Computed values

Q: What does r2SCAN meta-GGA give for scandium-doped HfO₂ in the polar Pca2_1 phase, Sc on 12.5% of cation sites with compensating V_O on 3.12% of O sites (cell and ions relaxed to zero stress, single Hf₂₈Sc₄O₆₂ SQS cell) (remark: not checked against measurements)?
A: The mean high-frequency relative permittivity is 4.64.

Q: What does DFT (PBEsol) give for Y,Ti-codoped polar orthorhombic (Pca2_1) HfO₂ with Y on 12.5% and Ti on 6.25% of the cation sites and compensating vacancies on 3.12% of the O sites (cell and ions relaxed to zero stress, single Hf₂₆Y₄Ti₂O₆₂ SQS cell) (remark: not checked against measurements; the polar phase is strongly distorted)?
A: The mean high-frequency relative permittivity is 5.10.

Q: What does r2SCAN meta-GGA give for P42/nmc-phase HfO₂ whose cation sites are 12.5% Sm and whose O sites are 3.12% vacant, the vacancies compensating the dopant (cell and ions relaxed to zero stress, single Hf₂₈Sm₄O₆₂ SQS cell) (remark: not checked against measurements; the tetragonal cell is distorted, and is tetragonal only on average; nearer to cubic than to tetragonal)?
A: The mean high-frequency relative permittivity is 4.66.

Task: estimate the DFT (PBEsol) result for tetragonal P42/nmc ZrO₂ (lattice-matched to the polar phase's (001) plane under -1% biaxial strain, in its own preferred orientation by energy) (remark: not checked against measurements).
Answer: mean high-frequency relative permittivity 5.58